First-principles data

PBEsol ΔSCF on r2SCAN+rVV10 geometries run on α-cristobalite SiO₂(101) slab with single (Q3) silanols at a coverage of 4.9 nm⁻², C atom (in C5H14OSbSeSi; bonded to 3 H and C) of the adsorbed product of the step O-Sb(OEt)2* + Se(SiMe3)2 → O-Sb(OEt)(Se(SiMe3))* + SiMe3(OEt) (earlier: Sb(OEt)3 binds at O-H and loses OEt as EtOH), coverage 0.61 per nm² (remark: not checked against measurements; the product may have lower forms; less sure, as electrons probably drifted into a level that the hole pulls down) finished: core-level C 1s binding-energy shift (relative to C bonded to 3 H and C in gaseous Sb(OEt)3) = -0.20 eV